Simulation summary

bixbyite In<sub>2</sub>O<sub>3</sub>, F–F complex (F<sub>i</sub>–F<sub>i</sub>)
functional: PBE0
remark: F_i–F_i(0) can rearrange into a lower defect; F_i–F_i can rearrange into a lower defect
(0/1−) thermodynamic transition level above the valence band edge: 1.30 eV

monoclinic HfO2 (P21/c), H on O's site, site 4e at 0.43 0.17 0.66
functional: r2SCAN with HSE06 band edges
(1+/0) thermodynamic transition level above the valence band edge: 5.03 eV
(1+/0) thermodynamic transition level below the conduction band edge: 0.66 eV

NbLi<sub>7</sub>O<sub>6</sub> (R3, no. 146), W-for-Nb substitution (W<sub>Nb</sub>)
functional: hybrid DFT (HSE06)
remark: The perfect crystal gains by a distortion that a defect or a carrier set off in another calculation, so it is probably unstable at 0 K, and these numbers are for the undistorted form
(1+/0) thermodynamic transition level above the valence band edge: 3.72 eV
(1+/0) thermodynamic transition level below the conduction band edge: 1.64 eV
(0/1−) thermodynamic transition level above the valence band edge: 4.65 eV
(0/1−) thermodynamic transition level below the conduction band edge: 0.71 eV

cooperite (PtS), Br-for-S substitution (Br<sub>S</sub>)
functional: r2SCAN with HSE06 band edges
remark: further charges may be stable
(1+/0) thermodynamic transition level above the valence band edge: 1.63 eV
(1+/0) thermodynamic transition level below the conduction band edge: 0.02 eV